DFT results

Calculations on the gas-phase ion-pair formation e⁻ + MoOS → MoO⁺ + S⁻ + e⁻ with ωB97M-V//ωB97X-D3(BJ) (remark: not checked against measurements; a ground state's spin is unsure) yield a thermochemical threshold energy at 0 K of 10.05 eV.
With ωB97M-V//ωB97X-D3(BJ), we obtain for the gas-phase ion-pair formation e⁻ + SnCpCl3 → SnCl3⁻ + Cp⁺ + e⁻ (remark: not checked against measurements) a thermochemical threshold energy at 0 K of 6.43 eV.
With PBE0-D3(BJ)//ωB97X-D3(BJ), we obtain for the gas-phase dissociative ionization e⁻ + ZnH(SiMe3) → Zn(SiMe3) + H⁺ + 2 e⁻ (remark: not checked against measurements) a thermochemical threshold energy at 0 K of 16.66 eV.
With PBE0-D3(BJ)//ωB97X-D3(BJ), we obtain for the gas-phase dissociative ionization e⁻ + BCl2(OMe) → BCl2 + OCH3⁺ (rearranged) + 2 e⁻ (remark: not checked against measurements) a thermochemical threshold energy at 0 K of 12.94 eV.
With r²SCAN-D4//ωB97X-D3(BJ), we obtain for the gas-phase dissociative ionization e⁻ + OsOCl3 → OsOCl2⁺ + Cl + 2 e⁻ (remark: not checked against measurements) a thermochemical threshold energy at 0 K of 11.70 eV.
With ωB97M-V//ωB97X-D3(BJ), we obtain for the gas-phase dissociative ionization e⁻ + TiOBr → TiBr + O⁺ + 2 e⁻ (remark: not checked against measurements) a thermochemical threshold energy at 0 K of 20.70 eV.
Calculations on the gas-phase ion-pair formation e⁻ + Si(NMe2)3 → Si(NMe2)2⁺ + NMe2⁻ + e⁻ with r²SCAN-D4//ωB97X-D3(BJ) (remark: not checked against measurements) yield a thermochemical threshold energy at 0 K of 8.86 eV.
Calculations on the dissociative attachment of a free electron to GeCl(NH2)3 (gas phase, products Ge(NH2)3⁻ and Cl) with B2GP-PLYP-D3(BJ)//ωB97X-D3(BJ) (remark: not checked against measurements) yield a thermochemical threshold energy at 0 K of 2.77 eV.
With B2GP-PLYP-D3(BJ)//ωB97X-D3(BJ), we obtain for the gas-phase ion-pair formation e⁻ + RuCp(SiH3)(CO)2 → RuCp(SiH3)(CO)⁻ (rearranged) + CO⁺ + e⁻ (remark: not checked against measurements) a thermochemical threshold energy at 0 K of 14.85 eV.
With ωB97M-V//ωB97X-D3(BJ), we obtain for the gas-phase dissociative ionization e⁻ + Te(SMe)2 → Te(SMe)⁺ + SMe + 2 e⁻ (remark: not checked against measurements; a ground state's spin is unsure) a thermochemical threshold energy at 0 K of 10.30 eV.
Calculations on electron-impact ion-pair formation from gas-phase SiFI giving SiI⁺ and F⁻ with B2GP-PLYP-D3(BJ)//ωB97X-D3(BJ) (remark: not checked against measurements) yield a thermochemical threshold energy at 0 K of 9.88 eV.
Calculations on the gas-phase dissociative electron attachment e⁻ + HCOOMe → O2CH⁻ + CH3 (parent molecule: methyl formate) with ωB97M-V//ωB97X-D3(BJ) (remark: not checked against measurements) yield a thermochemical threshold energy at 0 K of 0.37 eV.